Simulation summary

Calculations on the (110) surface of LaZnAl [C2/m] (3.9 Å film) with r²SCAN+SOC (remark: doubtful: it includes the strain energy of another functional's geometry) yield a surface energy of 1.27 J/m2.
With r²SCAN, we obtain for the (010) surface of W4Mo2C3 [Cm] (4.5 Å film) a surface energy of 3.24 J/m2.
With HSE06, we obtain for the (1 1 0) facet of ZnCu₂Au [Pmm2] (8.7 Å film) (remark: doubtful: it includes the strain energy of another functional's geometry) a surface energy of 0.98 J/m2.
Calculations on the (1 1 0) facet of Rb₃O₄F [I4/mmm] (11.4 Å film) with SevenNet-l3i5 (machine-learned potential) yield a surface energy of 0.12 J/m2.
Calculations on the (0 0 1) facet of NbGe [P2₁3] (10.2 Å film) with PBEsol yield a surface energy of 1.92 J/m2.
Calculations on the (0 1 0) facet of MnMo₂V₆ [C2/m] (8.5 Å film) with MACE-MPA-0 (machine-learned potential) yield a surface energy of 2.58 J/m2.
With MACE-MPA-0 (machine-learned potential), we obtain for the (0 1 0) facet of ZnBa₂AsSb [P2₁/m] (11.5 Å film) a surface energy of 0.58 J/m2.
Calculations on the (0 0 1) facet of AlTa [I4₁/amd] (10.7 Å film) with PET-OMAD-S (machine-learned potential) yield a surface energy of 1.98 J/m2.
With r²SCAN+SOC, we obtain for the (1 0 0) facet of Sn₂Al₂Sr₃ [Immm] (11.1 Å film) (remark: doubtful: it includes the strain energy of another functional's geometry) a surface energy of 0.90 J/m2.
With vdW-DF-cx, we obtain for the (0 0 1) facet of CoZr₂Ge [P2₁/m] (6.9 Å film) (remark: doubtful: it includes the strain energy of another functional's geometry) a surface energy of 2.07 J/m2.
With vdW-DF2, we obtain for the (1 1 0) facet of Al₂SbBi [I4̄2d] (8.8 Å film) (remark: doubtful: it includes the strain energy of another functional's geometry) a surface energy of 0.47 J/m2.
Calculations on the (1 1 0) facet of NiRu₂GeSi₂ [P4/mmm] (6.3 Å film) with BEEF-vdW (remark: doubtful: it includes the strain energy of another functional's geometry) yield a surface energy of 1.11 J/m2.